HgS4Sn2Zn [C2/m, No. 12] was studied in DFT-HSE06, where its E_f equals -0.37 eV per atom.

Br2Li4NNa [R-3m, No. 166] was studied in MACE-MPA-0 (machine-learned potential), where its E_f equals -1.03 eV per atom.

GeO7SiSnZr [P1, No. 1] was studied in DFT-r2SCAN, where its E_f equals -2.52 eV per atom.

Within DFT-r2SCAN, Au3Se2TaTe2 [Cmm2, No. 35] is found to have an E_f of -0.31 eV per atom.

Within revTPSS, HfN4NbTi2 [P3m1, No. 156] is found to have an E_f of -1.56 eV per atom.

Al6Ga3Hf2Zr [Fmmm, No. 69] was studied in MS-PBEl, where its E_f equals -0.47 eV per atom.

Within PET-OMAD-S (machine-learned potential), Cd2Zn2Se3Te [Cm] is found to have an E_f of -0.55 eV per atom.

CGe8Si [R3m, No. 160] was studied in DFT-r2SCAN, where its E_f equals 0.27 eV per atom.